Computed values

crystal, functional, distance to the nearest Ta atom (at the easiest hop's saddle) [Å], height above the clean surface's outermost atom (at the easiest hop's saddle) [Å], Bader charge (at the easiest hop's saddle) [e], magnitude of its Hirshfeld spin moment (at the easiest hop's saddle) [μB]
"adsorbed Au monomer on compressively strained Ta(110) (3%, biaxial)", r2SCAN+rVV10, 2.63, 2.15, -0.69, 0.00